At the RPBE//r²SCAN+rVV10 level, the ligand transfer F* + Si(CH3)3(NMe2) → NMe2* + SiF(CH3)3, which hands NMe2 to a top Si atom (originally bonded to 3 O and 1 F) on α-cristobalite SiO2(101) with 4.9 F per nm² (1.63 nm² cell) (remark: not checked against measurements) shows a pre-reaction adsorption energy, negative for a bound state of 0.91 eV, a reaction energy from the separated reactants to the separated products of -0.21 eV, a reaction energy with products still adsorbed, relative to the separated reactants of 0.09 eV and a product desorption energy of -0.30 eV.